DFT results

## WFeIr2 (I4/mmm), (100) surface, 3.8 Å film
GGA-PBEsol results
average nearest-neighbour interatomic distance: 2.523 Å
height difference between the highest and lowest nuclei in the film: 1.861 Å
closest atom–atom distance: 2.500 Å

## Rb2K2OBr2 (I4/mmm), (001) surface, 8.6 Å film
HISS results
CBM depth below vacuum: 1.0 eV

## LaPd2Ga2 (P4/nmm), (100) surface, 4.4 Å film
r2SCAN meta-GGA results
average nearest-neighbour interatomic distance: 2.605 Å
height difference between the highest and lowest nuclei in the film: 2.688 Å
closest atom–atom distance: 2.519 Å

## Pb2CGe (R3m), (11-20) surface, 6.1 Å film
WC results
workfunction: 3.2 eV